DFT results

Formula	Symmetry	System	Functional	Remark	Result
Nb4GaC3	P63/mmc, #194	-	DFT-LDA	-	near-Fermi-level density of states (DOS, window half-width ≈ 0.4 eV) 0.315 states/eV per atom
InCuS	R-3m	-	r²SCAN	doubtful: the k-mesh, or the interpolation on it, may be too coarse	near-Fermi-level density of states (DOS, window half-width ≈ 0.4 eV) 0.374 states/eV per atom
La9Ru2Sn3	P-3m1, #164	-	vdW-DF-cx	-	near-Fermi-level density of states (DOS, window half-width ≈ 0.4 eV) 0.830 states/eV per atom
RuMn	P4/mmm	-	DFT-LDA	-	near-Fermi-level density of states (DOS, window half-width ≈ 0.4 eV) 1.238 states/eV per atom; largest local spin magnetic moment μ_spin 1.021 Bohr magnetons
Ru9O10	P-1, #2	-	r²SCAN	-	near-Fermi-level density of states (DOS, window half-width ≈ 0.4 eV) 0.693 states/eV per atom
Nb11V	Cmmm	-	HSE12s	doubtful: it relaxed to a cell whose proportions differ from the given one's by over 8%	near-Fermi-level density of states (DOS, window half-width ≈ 0.4 eV) 1.111 states/eV per atom
ZrNbSe3Te	Pm, #6	biaxial ε∥ = +1.5%, (001) plane	HSE12s	-	near-Fermi-level density of states (DOS, window half-width ≈ 0.4 eV) 0.449 states/eV per atom
InB5P3As3	Cm, #8	+1.5% [100]/[010] shear strain	BEEF-vdW	-	near-Fermi-level density of states (DOS, window half-width ≈ 0.4 eV) 0.121 states/eV per atom; strain energy 0.841 meV atom⁻¹; τ 1.212 GPa
Cu5AuAg2In6Sn2	Fmm2, #42	biaxial ε∥ = +1.2%, (010) plane	BEEF-vdW	doubtful	near-Fermi-level density of states (DOS, window half-width ≈ 0.4 eV) 0.312 states/eV per atom
Ni5AgCu4Al2	Cm, #8	-	SOGGA	-	near-Fermi-level density of states (DOS, window half-width ≈ 0.4 eV) 0.526 states/eV per atom
La3Ni2S6	I4/mmm	-1.2% biaxial strain in the (001) plane	DFT-LDA	-	near-Fermi-level density of states (DOS, window half-width ≈ 0.4 eV) 0.610 states/eV per atom
Zr2CrMnFe2	Cmcm	-	r²SCAN	doubtful	near-Fermi-level density of states (DOS, window half-width ≈ 0.4 eV) 0.905 states/eV per atom; spin polarisation in the vicinity of the Fermi level -2.27 %; G_Hill 69.00 GPa; modulus of elasticity (Hill average) 168.9 GPa; largest local spin magnetic moment μ_spin 2.992 Bohr magnetons; Poisson's ratio (Hill) 0.224
VTaO4	P2/c	-	GGA-PBEsol	-	near-Fermi-level density of states (DOS, window half-width ≈ 0.4 eV) 0.446 states/eV per atom; spin polarisation in the vicinity of the Fermi level 99.23 %; largest local spin magnetic moment μ_spin 1.533 Bohr magnetons
Pd3NiSn2Sb6	R-3, #148	in the Pd3AuSn2Sb6 lattice	r²SCAN	-	near-Fermi-level density of states (DOS, window half-width ≈ 0.4 eV) 0.423 states/eV per atom
CoFe3N4	Amm2, #38	-	GGA-PBEsol	-	near-Fermi-level density of states (DOS, window half-width ≈ 0.4 eV) 0.625 states/eV per atom; energy relative to the ordered Pc structure 2.487 meV atom⁻¹
BaCd2	Imma, #74	-	HISS	-	near-Fermi-level density of states (DOS, window half-width ≈ 0.4 eV) 0.670 states/eV per atom
Zr8Fe3Pt	C222, #21	+3.6% [001]/[010] shear strain	OFR2	-	near-Fermi-level density of states (DOS, window half-width ≈ 0.4 eV) 1.061 states/eV per atom
InGaAl4P2As4	C2/m, #12	-	mBEEF	-	near-Fermi-level density of states (DOS, window half-width ≈ 0.4 eV) 0.359 states/eV per atom
Pt3Ni5Ge3Si5	Cm, #8	under 6 GPa	DFT-LDA	-	near-Fermi-level density of states (DOS, window half-width ≈ 0.4 eV) 0.306 states/eV per atom
FeCo3Si2	Cm	Cm order with 38% unlike pairs	HSE	-	near-Fermi-level density of states (DOS, window half-width ≈ 0.4 eV) 0.153 states/eV per atom; spin polarisation in the vicinity of the Fermi level 55.29 %; largest local spin magnetic moment μ_spin 3.165 Bohr magnetons
Co2Cu7Sn3	P3m1	-	GGA-PBEsol	-	near-Fermi-level density of states (DOS, window half-width ≈ 0.4 eV) 0.544 states/eV per atom; spin polarisation in the vicinity of the Fermi level -22.59 %; largest local spin magnetic moment μ_spin 0.629 Bohr magnetons
MgAgCd2Te4	Ama2, #40	in the MgAgZn2Te4 lattice	HSEsol	-	near-Fermi-level density of states (DOS, window half-width ≈ 0.4 eV) 0.324 states/eV per atom
ScGeTe4	Cmc21	at 1.5 GPa	vdW-DF-cx	-	near-Fermi-level density of states (DOS, window half-width ≈ 0.4 eV) 0.412 states/eV per atom
Ti2Ta2Se7Te	Pm	on the lattice of Hf2Ta2Se7Te	TM	-	near-Fermi-level density of states (DOS, window half-width ≈ 0.4 eV) 0.498 states/eV per atom